Computed values

formula	space group	theory	result
RuCuZnGa	Pmmm, no. 47	r2SCAN	principal component of the electric field gradient at the ruthenium site -2.28 ×10²¹ V/m²; asymmetry parameter of the electric field gradient at Ru 0.14; magnitude of CQ(Ru) 25.3 MHz; highest zero-field quadrupole resonance frequency of the Ru nuclei 7.57 MHz; principal component of the electric field gradient at the copper site 5.05 ×10²¹ V/m²; asymmetry parameter of the electric field gradient at Cu 0.47
YNiSi₃	I4mm, no. 107	r2SCAN	principal component of the electric field gradient at the yttrium site 0.76 ×10²¹ V/m²; asymmetry parameter of the electric field gradient at Y 0.00; principal component of the electric field gradient at the nickel site -0.77 ×10²¹ V/m²; asymmetry parameter of the electric field gradient at Ni 0.00; magnitude of CQ(Ni) 3.02 MHz; highest zero-field quadrupole resonance frequency of the Ni nuclei 1.51 MHz
Rh5Ga2Ge	Pbam	r2SCAN	principal component of the electric field gradient at the gallium site 5.46 ×10²¹ V/m²; asymmetry parameter of the electric field gradient at Ga 0.09; magnitude of CQ(Ga) 22.6 MHz; highest zero-field quadrupole resonance frequency of the Ga nuclei 11.3 MHz; principal component of the electric field gradient at the germanium site 6.33 ×10²¹ V/m²; asymmetry parameter of the electric field gradient at Ge 0.35
Ca₂Pd₅Cu₂Ge	P4/mbm, no. 127	r2SCAN	principal component of the electric field gradient at the calcium site -1.46 ×10²¹ V/m²; asymmetry parameter of the electric field gradient at Ca 0.22; magnitude of CQ(Ca) 1.44 MHz; highest zero-field quadrupole resonance frequency of the Ca nuclei 0.307 MHz; principal component of the electric field gradient at the copper site -5.50 ×10²¹ V/m²; asymmetry parameter of the electric field gradient at Cu 0.65